Simulation summary

La4Fe4Si3Ge5 (Cm) was studied in HISS (remark: doubtful: it includes the strain energy of another functional's geometry), where its energy of mixing from LaFeSi2 and LaFeGe2 in the P21/m structure equals -12.30 meV/atom.